{"formula": "CoNiB2", "sg": "Amm2", "case": "neutral B-site vacancy (V(B)) (site 2 of 2), 24-atom cell, from the pure elements", "xc": "PBE", "formation energy [eV]": 0.58}
{"formula": "monoclinic NaOH", "sg": "P21/m", "case": "neutral O vacancy, 24-atom cell, from the pure elements", "xc": "PBEsol", "formation energy [eV]": 3.63}
{"formula": "BaPbO3", "sg": "Imma", "case": "neutral Pb-site vacancy (V(Pb)), 30-atom cell, from the pure elements", "xc": "MACE-MPA-0 (machine-learned potential)", "formation energy [eV]": 7.01}
{"formula": "ordered InSb0.5As0.5", "sg": "P-4m2", "case": "neutral As self-interstitial (As(i)), 32-atom cell, from the pure elements", "xc": "LDA", "remark": "doubtful: it includes the strain energy of another functional's geometry", "formation energy [eV]": 1.53}